[PBEsol on r²SCAN+rVV10 geometries] short-circuited TiN(111)/Pca2_1-Hf₀.₅Zr₀.₅O₂(001)/TiN(111) heterostructure with each electrode terminated by its Ti plane, 8 cation planes thick, ordered alloy, rock-salt TiN strained to fit the film, abrupt single-domain model, polarization counted from cubic fluorite, with 1/2 O added and 1/2 H added for each outermost cation at its top interface, polarized away from the top interface (remark: not checked against measurements; the film became distorted at an interface; the reference film became distorted at an interface): shift of the top interface's electron barrier from the stoichiometric interface's = -0.12 eV
[r²SCAN+rVV10] amorphous phase of GeSe₂, reaction Ge-Se + H2S → Ge-SH + H-Se of one molecule with one Ge-Se bond, at one 2.39 Å bond picked as typical, with the attacked Ge bonded to 4 Se, and the leaving Se to 1 Se and 1 Ge at an angle of 102° to the bond (remark: a learned potential made the glass; includes a lasting rearrangement of the glass): zero-point correction to the energy of the molecule beside the bond before it reacts (relative to the free gas and the empty glass) = 0.07 eV, zero-point correction to the reaction energy (from the free gas and the empty glass) = 0.05 eV
[r²SCAN+rVV10] NO on Ge(100)-(2×1) with each dimer atom capped by a single Cl, coverage 0.78 per nm², reacted: its N on 2 Ge, inserted into a surface bond, and in the surface 1 Ge-Ge bond opened (remark: not checked against measurements; other products may be lower): reactive adsorption energy from the gas (negative if exothermic) = -0.60 eV
[rev-vdW-DF2] W(cyclo[CCHCHCHCHCH]) on the W(110) surface (remark: an adsorbate's ring lies on the surface, and has nearly left its metal): shortest bond from adsorbate W to surface W = 2.50 Å, shortest bond from adsorbate C to surface W = 2.18 Å, W-C bond length within the adsorbate = 2.12 Å, longest C-C bond length within the adsorbate = 1.48 Å
[r2SCAN] NbAl3 (I4/mmm), S migration by the interstitial mechanism, at the highest saddle for diffusion within the (001) plane, S next to 4 Al and 2 Nb, host Al displaced off the lattice sites: shortest S-Al distance = 2.08 Å, shortest S-Nb distance = 2.49 Å, distance of S from the nearest ideal Al site (a vacated one) = 1.36 Å, length of S's hop = 1.52 Å
[PBEsol on r²SCAN+rVV10 geometries] 6-cation-layer (0001) free-standing slab of La₂O₃ in the hexagonal P-3m1 phase, indexed on a 3.9 × 3.9 × 6.1 Å cell, 2×2 cell, bare, doped with 1 Sc for La per 53 Å² cell, dopants in the second cation layer (remark: not checked against measurements): solution energy (taking up bixbyite Sc2O3 and giving off hexagonal La2O3) = 0.802 eV per Sc, change on doping in the vacuum-level step (face near the dopants minus far face) = 0.13 eV
[ωB97M-V/SMD//B3LYP-D4] scission of the germanium–oxygen bond in Ge(OH)₃-OSiH₃ (a molecular model for the oxide of SiGe) by HF in water, 6 further explicit waters, etchant at 1 mol/L, associative path (remark: this method missed its lab check): gas-phase electronic part of the Gibbs energy barrier at 25 °C = -65.0 kJ/mol, continuum solvation part of the Gibbs energy barrier at 25 °C = 22.2 kJ/mol, zero-point part of the Gibbs energy barrier at 25 °C = 17.2 kJ/mol, thermal enthalpy part of the Gibbs energy barrier at 25 °C = -4.9 kJ/mol, entropic (-TΔS) part of the Gibbs energy barrier at 25 °C = 67.4 kJ/mol
[HSEsol] B4 ZnO, Zn-site Re (Re(Zn)), in its lowest form at each charge (remark: not checked against measurements): lowest principal value of the elastic dipole (positive if it expands the crystal) (charge +3, Fermi level at the valence band top) = 12.2 eV, middle principal value of the elastic dipole (positive if it expands the crystal) (charge +3, Fermi level at the valence band top) = 19.5 eV, highest principal value of the elastic dipole (positive if it expands the crystal) (charge +3, Fermi level at the valence band top) = 19.5 eV
[r²SCAN on HSE06 geometries] 4H-SiC, defect pair of Si-site Be and Si-site vanadium, 4H polytype, charge -2, spin 1/2, on the hexagonal site of Si and the quasi-cubic site of Si, about Cs symmetry, nucleus: C with 3 Si at 1.85 to 1.88 Å and 1 V at 1.98 Å, 1.98 Å from the atom with the most spin, mean of 2 alike (remark: in a test radical the isotropic part was over 25% off the all-electron value): isotropic ¹³C hyperfine coupling a = -12.8 MHz, axial ¹³C hyperfine coupling b (A∥ = a + 2b) = 1.05 MHz
[rev-vdW-DF2] splitting of adsorbed RuCl₄ into adsorbed RuCl₃ and one chlorine adatom on Al-terminated RuAl(100) with aluminum predeposited at an areal density of 14.9 atoms/nm², 1.07 nm² cell (remark: this method missed its lab check on clean surfaces' barriers; an adsorbed state may be short-lived; the saddle has no imaginary mode on a rigid slab; the layer is metastable; the saddle is mainly another motion than the bond's breaking): activation barrier from the adsorbed reactant = 0.10 eV
[r2SCAN] amorphous In-Ga-Zn-O (In:Ga:Zn = 1:1:4), Zn atom (bonded to 3 O; to 4 O without the defect; 2.24 Å from the defect) at an O vacancy (charge 0; the missing O was bonded to 1 Ga and 2 Zn; nearest metals Ga at 1.5 Å, Zn at 1.7 Å, Zn at 2.2 Å, Zn at 3.1 Å and Zn at 3.2 Å) (remark: such values missed their lab check; a learned potential made the glass): quadrupole coupling C_Q of ⁶⁷Zn = 39.7 MHz, field-gradient asymmetry η = 0.58
[ωB97M-V/SMD//B3LYP-D4] second transition state in the aqueous cleavage of the Si-O bond of SiF3-OHf(OH)3 (a cluster model of a silicate of Hf) by OH⁻, 3 further explicit waters, etchant at 1 mol/L, associative path; at this point: 2 H transfers: Si-O Wiberg bond order (bond to the leaving group) = 0.69, intrinsic atomic orbital charge on the central Si = 1.98 e, intrinsic atomic orbital charge on the leaving O = -0.94 e
[detailed balance with unit sticking on optB88-vdW//rev-vdW-DF2] SiF₄ on Si-terminated HfSi(210) (b < c < a setting) (remark: the same calculation in rev-vdW-DF2 missed its lab check on binding energies): log10 of the desorption rate constant in s⁻¹ (200 °C) = 10.9, log10 of the desorption rate constant in s⁻¹ (300 °C) = 11.5, log10 of the desorption rate constant in s⁻¹ (400 °C) = 11.9
[r2SCAN] amorphous oxide of In and Zn in the atomic ratio 1:5, O atom (neighbours Zn at 1.87 Å (which has 5 O), Zn at 1.94 Å (4 O), In at 2.19 Å (5 O), In at 2.32 Å (4 O); 4.29 Å from the defect) at an O vacancy holding one H (charge 0; as H on metal; the missing O was bonded to 2 In and 1 Zn; nearest metals Zn at 2.0 Å, In at 2.1 Å, In at 2.6 Å, Zn at 2.8 Å and Zn at 3.0 Å) (remark: a learned potential made the glass; it may ionize in a larger cell; this form is never the stable one in HSE06): net s spin on the atom (in its PAW sphere) = 0.005 electrons, net p spin on the atom (in its PAW sphere) = 0.045 electrons
[r²SCAN+rVV10] α-Sb₂Te₃, Sb-site Ni (Ni(Sb)): distance from the Ni atom to its nearest neighbour, Te (charge -1) = 2.71 Å, displacement of the Ni atom from the lattice site (charge -1) = 0.23 Å, distance from the Ni atom to its nearest neighbour, Sb (charge -3) = 2.53 Å, displacement of the Ni atom from the lattice site (charge -3) = 2.59 Å
[PBEsol] perovskite-phase SrTiO₃ with Na occupying 1 of the Sr sites and Ta occupying 1 of the Ti sites in 8 formula units, one quasi-random cell, stress-free, space group Cm (remark: not checked against measurements): lowest zone-center optical phonon (40-atom cell, no LO-TO splitting) = 31 cm-1, highest zone-center optical phonon (40-atom cell, no LO-TO splitting) = 863 cm-1